DFT results

| crystal | system | functional | remark | ¹³C Fermi contact term a [MHz] | anisotropic ¹³C HFC A<sub>aniso</sub> (A∥ = A<sub>iso</sub> + 2A_aniso) [MHz] | N↑ − N↓ in the atom's Voronoi cell [electrons] | l = 0 projected spin population in the atom's PAW sphere [electrons] | PAW-sphere p spin population of the atom [electrons] |
|---|---|---|---|---|---|---|---|---|
| 4H-SiC | Si<sub>i</sub> center, 4H polytype, charge +1, spin 1/2, about C1 symmetry, nucleus: C with 5 Si at 1.84 to 2.05 Å, 2.02 Å from the atom with the most spin | DFT-HSE06 | this charge is never the stable one; probably depends on the cell's size; sensitive to the k-mesh | 65.3 | -0.83 | 0.016 | 0.008 | -0.002 |